Compound & Space group & System & Theory & Remark & Result \\
\hline
Cr$_{5}$MoSi$_{2}$ & P$\bar{4}$m2, #115 & - & DFT (r2SCAN) & - & V/N 11.9 Å3/atom \\
Rh5Ni & P4/mmm & -1% uniaxial strain along [001] & r2SCAN-L & - & density of states N(E) averaged over approximately E$_{F}$ ± 0.2 eV 1.475 states/eV per atom; energy relative to the unstrained structure 0.890 meV/atom; uniaxial tensile stress (negative in compression) -2.370 GPa \\
BeCu$_{2}$Cl$_{4}$ & I$\bar{4}$2m, #121 & at 16 GPa & DFT (r2SCAN) & - & lowest ω$_{opt}$(Γ) (< 0 if imaginary) 46.42 cm⁻¹ \\
MgPt$_{2}$In & P4/mmm, #123 & - & DFT (r2SCAN) & - & lowest ω$_{opt}$(Γ) (< 0 if imaginary) 90.25 cm⁻¹ \\
SrMgAg$_{2}$In$_{2}$ & P$\bar{3}$m1, #164 & - & HISS+SOC & - & bulk modulus 46 GPa \\
MoPt2Cu & P4/mmm & - & hybrid DFT (HSE06) & - & V/N 14.2 Å3/atom \\
BaAl$_{2}$Te$_{4}$ & I422, #97 & - & DFT (PBEsol) & - & formation enthalpy -0.86 eV per atom \\
Nb$_{6}$Cr & C2/m, #12 & uniaxially strained by +1% along [100] & vdW-DF-cx & - & V/N 16.8 Å3/atom \\
InAl$_{4}$AsSb$_{4}$ & R3m, #160 & in the InGa$_{4}$AsSb$_{4}$ lattice & PET-OMat-S (machine-learned potential) & without LO-TO splitting & ω$_{max}$(Γ) 340 cm⁻¹ \\
Au8SF6 & R-3 & - & DFT (LDA) & doubtful: it includes the strain energy of another functional's geometry & formation enthalpy -0.45 eV per atom \\
Na$_{2}$LiRhCl$_{6}$ & R3, #146 & - & DFT (PBEsol) & - & V/N 23.6 Å3/atom \\
SrMnSn & P4/nmm, #129 & - & HISS & - & net magnetic moment μ 0.00 μB per atom \\